First-principles data

surface site with coordination number 5 on α-AlF3(01-12), reaction Al(CO)2* + 3 F* → Al vacancy + AlF3(CO)2(g) at a top Al atom (originally bonded to 5 F), 1.92 nm² surface cell
functional: ωB97M-V//r2SCAN+rVV10
remark: not checked against measurements; a state may be metastable
desorption energy of the etch product: 3.51 eV

fluorinated (-111) surface of monoclinic HfO2 with 18.3 F atoms per nm², reaction Hf(CH3)* + 3 F* → Hf vacancy + HfF3(CH3)(g) at a top Hf atom (originally bonded to already come out onto the surface, 6.3 Å from its site, and has 6 F), restructured surface, 1.31 nm² supercell
functional: ωB97M-V//r2SCAN+rVV10
remark: not checked against measurements; the surface has many rebuilt forms, and lower ones may exist; the surface is metastable, as it has a lower form
desorption energy of the etch product: 2.84 eV